First-principles data

Within PET-MAD-S 1.6 (machine-learned potential), RbLiHgF6 [P312] is found to have a lowest zone-center optical phonon frequency (negative if imaginary) of 64.93 cm-1.
Within DFT (PBEsol), RbBaP [P63/mmc] is found to have a lowest zone-center optical phonon frequency (negative if imaginary) of 46.14 cm-1.
Within DFT (PBEsol), TiTaRu₂ [Cmcm, no. 63] is found to have a lowest zone-center optical phonon frequency (negative if imaginary) of 103.6 cm-1, a λ of 0.840 and a 300 K electron mean free path of 3.795 nm.
Within DFT (PBEsol), InGa₃N₃As [P3m1, no. 156] is found to have a lowest zone-center optical phonon frequency (negative if imaginary) of 54.13 cm-1.
Sc2S [P4/nmm] (+1.5% biaxial strain in the (100) plane, other dimensions held) was studied in DFT (PBEsol), where its lowest zone-center optical phonon frequency (negative if imaginary) equals 91.64 cm-1.
Within r2SCAN meta-GGA, BaMn₂Bi₂ [I4/mmm, no. 139] (pressurized to 1 GPa) is found to have a lowest zone-center optical phonon frequency (negative if imaginary) of 58.42 cm-1.
InAlGa₂P₄ [Amm2, no. 38] was studied in HSE06 hybrid DFT, where its lowest zone-center optical phonon frequency (negative if imaginary) equals 68.65 cm-1.
Within r2SCAN meta-GGA, CaMgBiH [P4/nmm, no. 129] is found to have a lowest zone-center optical phonon frequency (negative if imaginary) of 67.07 cm-1.
Ga5AlN2As4 [P3m1] was studied in DFT (PBEsol), where its lowest zone-center optical phonon frequency (negative if imaginary) equals 39.33 cm-1.
Within DFT (PBEsol), Al₅P₄Sb [R3m, no. 160] (in the Al₅As₄Sb lattice) is found to have a lowest zone-center optical phonon frequency (negative if imaginary) of 52.47 cm-1.
Within PET-MAD-S 1.6 (machine-learned potential), Au2CuIn2Sn [R3m] is found to have a lowest zone-center optical phonon frequency (negative if imaginary) of 24.43 cm-1.
Within vdW-DF-cx, MoSi2-type Ti₂Pd [I4/mmm, no. 139] is found to have a lowest zone-center optical phonon frequency (negative if imaginary) of 156.6 cm-1.
Sc2Ga [I4/mmm] was studied in MACE-MPA-0 (machine-learned potential), where its lowest zone-center optical phonon frequency (negative if imaginary) equals 140.5 cm-1.
LaBiO₂Cl₂ [P4mm, no. 99] was studied in PET-OMAD-S (machine-learned potential), where its lowest zone-center optical phonon frequency (negative if imaginary) equals 63.29 cm-1.
Within PET-MAD-S 1.6 (machine-learned potential), TiV₂Si₂C₅ [P3m1, no. 156] is found to have a lowest zone-center optical phonon frequency (negative if imaginary) of 103.0 cm-1.
Ba₄CaSe₅ [R3̄m, no. 166] (in the Ba₄CaTe₅ lattice) was studied in HSE06 hybrid DFT, where its lowest zone-center optical phonon frequency (negative if imaginary) equals 25.73 cm-1.
GaGeP [P3m1, no. 156] (strained +1.5% in shear between [0001] and [112̄0]) was studied in HSE06 hybrid DFT, where its lowest zone-center optical phonon frequency (negative if imaginary) equals 66.74 cm-1.
Within PET-OMat-S (machine-learned potential), BaNiCuSi [P6₃mc, no. 186] is found to have a lowest zone-center optical phonon frequency (negative if imaginary) of 35.50 cm-1.
Within r2SCAN meta-GGA, BaSrIr₂Ge₆ [Amm2, no. 38] is found to have a lowest zone-center optical phonon frequency (negative if imaginary) of 79.45 cm-1.
Within DFT (PBEsol), Al₃P₂As [Imm2, no. 44] (biaxially strained by +1.6% in the (001) plane) is found to have a lowest zone-center optical phonon frequency (negative if imaginary) of 109.0 cm-1, a κl,avg (300 K) of 39.68 W/(m·K) and an isotropic average of the lattice thermal conductivity tensor at 300 K in the absence of isotopic disorder of 39.68 W/(m·K).
SrP3 [C2/m] was studied in HSE06 hybrid DFT, where its lowest zone-center optical phonon frequency (negative if imaginary) equals 76.19 cm-1.
Within EAM (force field), TiAlCu₂ [P4/nmm, no. 129] (remark: doubtful: it relaxed to a cell whose proportions differ from the given one's by over 8%) is found to have a lowest zone-center optical phonon frequency (negative if imaginary) of 64.60 cm-1.
Within DFT (PBEsol), D03 Fe₃Ga is found to have a lowest zone-center optical phonon frequency (negative if imaginary) of 213.0 cm-1.
K₃Bi₃Te₂SSe₃ [Cm, no. 8] was studied in HSE06 hybrid DFT, where its lowest zone-center optical phonon frequency (negative if imaginary) equals 31.05 cm-1.
BaCa₂Br₆ [P3̄1m, no. 162] (uniaxial strain ε = +2.4% along [0001]) was studied in DFT (PBEsol), where its lowest zone-center optical phonon frequency (negative if imaginary) equals 23.72 cm-1.
Within DFT (PBEsol), ZrNi2In [Fm-3m] (on the lattice of TiNi2In) is found to have a lowest zone-center optical phonon frequency (negative if imaginary) of 136.5 cm-1.
Within DFT (PBEsol), ZrMoZn₄ [F4̄3m, no. 216] (biaxially strained by -0.5% in the (111) plane) is found to have a lowest zone-center optical phonon frequency (negative if imaginary) of 100.5 cm-1.
W₄S₃Se₅ [P3m1, no. 156] was studied in rVV10, where its lowest zone-center optical phonon frequency (negative if imaginary) equals 15.00 cm-1.
MgCd₂S₃ [P3̄m1, no. 164] was studied in LDA+U, where its lowest zone-center optical phonon frequency (negative if imaginary) equals 81.93 cm-1, its orientationally averaged electronic relative permittivity εr,∞ equals 8.072, its long-wavelength index of refraction (isotropic average) equals 2.841 and its birefringence Δn (ne − no) equals -0.031.
PtAu₃ [P4/mmm, no. 123] (in the NiAu₃ lattice) was studied in MACE-MPA-0 (machine-learned potential), where its lowest zone-center optical phonon frequency (negative if imaginary) equals 80.54 cm-1.
Within r2SCAN meta-GGA, Ta₃ZrW₂ [P4/mmm, no. 123] is found to have a lowest zone-center optical phonon frequency (negative if imaginary) of 58.81 cm-1.
Ca2NbO4 [I4/mmm] was studied in HSE06 hybrid DFT, where its lowest zone-center optical phonon frequency (negative if imaginary) equals -58.06 cm-1.